crystal & space group & case & theory & remark & result \\
\hline
Cu2Ga2STe3 & C2 & - & GGA-PBEsol & without LO-TO splitting & top zone-centre optical mode 304 cm⁻¹ \\
K$_{2}$TeI$_{4}$ & I4/mmm & - & GGA-PBEsol & - & formation enthalpy -1.05 eV/atom \\
YSc$_{2}$InN & P4/mmm & uniaxially strained by -0.75% along [110] & r2SCAN meta-GGA & without LO-TO splitting & top zone-centre optical mode 469 cm⁻¹ \\
TiRuNiAl & P4mm & - & PET-OMAD-S (machine-learned potential) & without LO-TO splitting & top zone-centre optical mode 409 cm⁻¹ \\
TaPdCu$_{4}$ & F$\bar{4}$3m & - & r2SCAN meta-GGA & - & density ρ 11.72 g/cm^3; nearest-neighbor distance averaged over all atoms 2.520 Å; lattice parameter along the a axis 6.746 Å; ⟨d$_{NN}$⟩ (Pd site, 16-fold coordination) 2.827 Å \\
CaIn$_{2}$PbIBr$_{5}$ & P1 & - & r2SCAN meta-GGA & - & average high-frequency dielectric constant 4.131; polarization-averaged long-wavelength refractive index 2.032 \\
Ti$_{6}$Mo$_{2}$Cu$_{3}$Ni & I4mm & - & EAM (force field) & - & Debye temperature from elastic constants 383.5 K \\
Zn$_{7}$STe$_{6}$ & R$\bar{3}$m & - & r2SCAN meta-GGA & - & atomic volume 22.4 Å^3/atom \\
MgCd$_{2}$HgTe$_{4}$ & P3m1 & - & r2SCAN-L & - & harmonic average of the effective mass of holes over crystal directions 0.202 mₑ \\
K$_{2}$AgTlI$_{4}$ & P2/m & - & GGA-PBEsol & - & atomic volume 38.3 Å^3/atom \\
HfTiTa$_{6}$Si$_{4}$ & Amm2 & - & mBEEF & - & formation enthalpy -0.54 eV/atom \\
SrIrNi & Imma & - & r2SCAN meta-GGA & - & lowest zone-centre optic mode frequency (negative when imaginary) 70.41 cm⁻¹ \\
NbMnRuIr & F$\bar{4}$3m & under biaxial strain of +1% in the (111) plane & HSE06 hybrid DFT & - & calculated VBM–CBM gap 0.00 eV \\
In$_{2}$GaTeSe$_{2}$ & P3m1 & uniaxially strained by -0.8% along [11$\bar{2}$0] & r2SCAN+D3(BJ) & without LO-TO splitting & top zone-centre optical mode 260 cm⁻¹ \\
BaMgPt$_{2}$In & I$\bar{4}$m2 & - & PET-MAD-S 1.6 (machine-learned potential) & - & formation enthalpy -0.87 eV/atom \\
delafossite PdCoO2 & R-3m & at 2.5 GPa & r2SCAN+rVV10 & - & atomic volume 10.0 Å^3/atom \\
zinc-blende magnesium selenide & F$\bar{4}$3m & under biaxial strain of +1% in the (110) plane & GGA-PBEsol & - & atomic volume 26.4 Å^3/atom \\
Sr5CaAs4P2 & Amm2 & - & GGA-PBEsol & - & Hill-averaged shear modulus G$_{H}$ 27.31 GPa; VRH Young's modulus 68.44 GPa; highest Gamma-point phonon wavenumber of the calculated cell 385.2 cm⁻¹; formation energy referenced to the P$\bar{6}$2m phases of Ca$_{3}$As$_{2}$P and Sr$_{3}$As$_{2}$P 5.798 meV per atom; polycrystalline Poisson's ratio ν (Hill average) 0.253; polycrystalline P-wave velocity 4.485 km s⁻¹ \\
Na2HfI6 & R-3 & - & DD-r2SCANH & - & calculated minimum direct band gap 4.065 eV \\
CsCuTe & P$\bar{6}$m2 & - & GGA-PBEsol & - & lowest zone-centre optic mode frequency (negative when imaginary) 57.49 cm⁻¹ \\
GaBP$_{2}$ & Cm & - & r2SCAN meta-GGA & - & static dielectric constant 10.6 \\
C$_{4}$F$_{12}$P$_{2}$ & P$\bar{1}$ & - & r2SCAN+D3(BJ) & - & density ρ 2.327 g/cm^3; nearest-neighbor distance averaged over all atoms 1.402 Å; d$_{min}$(P–first shell) 1.906 Å; longest P–X distance (X = first-shell neighbor) 1.915 Å \\
RuPdZnGa & F$\bar{4}$3m & - & GGA-PBEsol & - & Debye temperature from elastic constants 400.2 K \\
BaHgBiH & P4/nmm & - & GGA-PBEsol & without LO-TO splitting & top zone-centre optical mode 631 cm⁻¹ \\